[r²SCAN] Zr₃VFe₈(101̄7) surface (R3m, #160): surface formation energy = 2.41 J/m²
[r²SCAN] Sr₂PdGa₃(0001) surface (P6/mmm, #191): surface formation energy = 0.93 J/m²
[GGA-PBEsol] Zr5AlSn2 (I4/mcm), (111) surface: surface formation energy = 1.83 J/m²
[LDA] InSb₂Te(0001) surface (P3̄m1, #164): surface formation energy = 0.14 J/m²